harmonic transition-state theory on optB88-vdW//rev-vdW-DF2 gives CH3CH2C(O)CHCHCCH(ads) → CH3CHC(O)CHCHCCH(ads) + H(ads) on the Mo(110) surface (remark: the same calculation in rev-vdW-DF2 missed its lab check on barriers) a log10 of the forward rate constant in s⁻¹ (200 °C) of 8.5, a log10 of the forward rate constant in s⁻¹ (300 °C) of 9.2, a log10 of the forward rate constant in s⁻¹ (400 °C) of 9.8, a log10 of the backward rate constant in s⁻¹ (300 °C, per site at unit coverages) of 5.7 and a log10 of the reaction probability per collision from the gas (300 °C) of 0.0.
harmonic transition-state theory on optB88-vdW//rev-vdW-DF2 predicts that CH2OH(ads) → HCHO(ads) + H(ads) on the Ru(10-15) surface (remark: the same calculation in rev-vdW-DF2 missed its lab check on barriers) has a log10 of the forward rate constant in s⁻¹ (200 °C) of 8.4, a log10 of the forward rate constant in s⁻¹ (300 °C) of 9.2, a log10 of the forward rate constant in s⁻¹ (400 °C) of 9.8 and a log10 of the backward rate constant in s⁻¹ (300 °C, per site at unit coverages) of 3.5.